First-principles data

Q: What does r2SCAN give for a Ga atom (bonded to 4 O; 2.51 Å from the defect) at interstitial H (charge +1; as a hydroxyl; nearest metals Zn at 2.4 Å, Ga at 2.5 Å, In at 2.8 Å, In at 2.9 Å and Zn at 2.9 Å) in InGaZnO4 in the amorphous state (remark: such values missed their lab check; a learned potential made the glass; includes a lasting rearrangement of the glass; the sign means little, as η is near 1)?
A: The ⁷¹Ga quadrupolar coupling constant C_Q is -5.7 MHz and the EFG tensor asymmetry is 0.99.